First-principles data

Calculations on LaHg3 (Pm-3m) with PBEsol+D3(BJ) yield a calculated energy band gap of 0.00 eV. With DFT (PBE), we obtain for ordered In0.5Ga0.5AlS3 (R3) a cell parameter a of 6.265 Å, a lattice parameter c of 16.89 Å, a ρ_calc of 3.739 g cm⁻³ and an average distance from each atom to its closest neighbor of 2.433 Å. Calculations on ordered Sn0.25Ge0.75O (Pm) with DFT (r2SCAN) (remark: doubtful: it includes the strain energy of another functional's geometry) yield a heat of formation of -1.23 eV/atom. With DFT (PBEsol), we obtain for LiMn2O3 (C2/c) (+2% (100) biaxial strain) (remark: not the ground state) a near-Fermi-level density of states (DOS, window half-width ≈ 0.4 eV) of 0.376 states/eV per atom, a spin polarization near the Fermi level of -5.24 %, a largest single-site spin moment (m_max) of 3.587 μ_B, a strain energy per atom of 6.882 meV atom⁻¹ and an average in-plane normal stress (+ tensile, − compressive) of 5.471 GPa. Calculations on ordered Sn0.2Si0.8C (P3m1) with DFT (PBEsol) yield a lowest Γ-point phonon frequency excluding acoustic modes (imaginary reported as negative) of 100.4 cm-1. With DFT (LDA), we obtain for Hg2Zn2S3Se (P3m1) (remark: without LO-TO splitting) a highest Γ-point phonon frequency of 336 cm-1. Calculations on ZrTi4Nb3N8 (R3m) (+3% strain along the [0001] axis, no transverse cell relaxation) with DFT (LDA) yield a calculated energy band gap of 0.00 eV. With DFT (PBEsol), we obtain for Co7PtPd6 (P4/mmm) (at 4 GPa) a magnetic moment of 1.10 μB/atom. With DFT (LDA), we obtain for ordered Hf0.5Zr0.25Ti0.25O2 (P-42m) (-0.75% uniaxial deformation along [100]) a calculated minimum direct energy gap of 3.344 eV. Calculations on ordered In0.5Ga0.25Al0.25P (R3m) with DFT (PBEsol) (remark: without LO-TO splitting) yield a highest Γ-point phonon frequency of 431 cm-1. With hybrid DFT (HSE06), we obtain for ordered RbSnCl1.5I1.5 (Pmmm) (at 0.5 GPa) a calculated minimum direct energy gap of 0.578 eV. Calculations on ScNiSi3 (Cmmm) with DFT (PBE) yield a largest single-site spin moment (m_max) of 0.000 μ_B. With DFT (PBE), we obtain for Ba4SnZr5O15 (Cmmm) (remark: doubtful) a harmonic average of the effective mass of holes over crystal directions of 1.374 m₀. With DFT (PBE), we obtain for MnFe2Pd3 (P4/mmm) (remark: doubtful) a magnetic moment of 1.81 μB/atom. With PET-MAD-S 1.6+D3(BJ) (machine-learned potential), we obtain for hafnium oxide (HfO2) (P4_2/nmc) (biaxially strained by -3.6% in the (001) plane, cell otherwise fixed) a strain energy per atom of 61.76 meV atom⁻¹ and an average in-plane normal stress (+ tensile, − compressive) of -26.96 GPa. With DFT (r2SCAN), we obtain for indium suboxide (In2O) (Pn-3m) (at 2 GPa) a volume per atom of 20.6 Å³ per atom. With DFT (PBEsol), we obtain for Sc2O3 (P-3m1) (+1.2% uniaxial strain along [11-20]) a strain energy per atom of 0.068 meV atom⁻¹ and a uniaxial tensile stress (negative in compression) of 0.302 GPa. Calculations on hexagonal La2O3 (P-3m1) with r2SCAN+D4 yield a lowest Γ-point phonon frequency excluding acoustic modes (imaginary reported as negative) of 103.6 cm-1, an average electronic part of the relative permittivity of 4.462, a polarization-averaged long-wavelength refractive index of 2.112 and an optical anisotropy Δn (ne − no) of -0.026. Measurements on it find an electronic permittivity of 4 (from refractive index squared) and a refractive index of 2. With DFT (PBEsol), we obtain for LuCuNI (P3m1) a lowest Γ-point phonon frequency excluding acoustic modes (imaginary reported as negative) of 49.13 cm-1. With PBEsol+D3(BJ), we obtain for KMgBi (P4/nmm) a heat of formation of -0.52 eV/atom. Calculations on LaFe3Sn2 (P6/mmm) (+1.6% biaxial strain in the (0001) plane) with WC yield a calculated energy band gap of 0.00 eV. With DFT (PBEsol), we obtain for BiCuSeO (P4/nmm) (biaxially strained by -3% in the (110) plane, cell otherwise fixed) an electron effective mass m* of 0.19 m₀. Calculations on Hf2Ti2CN3 (R3m) with PET-OMAD-S (machine-learned potential) yield a modulus of rigidity (Hill average) of 163.7 GPa, an E_VRH of 403.7 GPa, an elastic tensor component C11 of 461.9 GPa, an elastic tensor component C12 of 136.9 GPa, an elastic tensor component C13 of 160.5 GPa and an elastic tensor component C33 of 425.4 GPa. With PET-MAD-S 1.6 (machine-learned potential), we obtain for InBAsBi (R3m) a heat of formation of 0.22 eV/atom.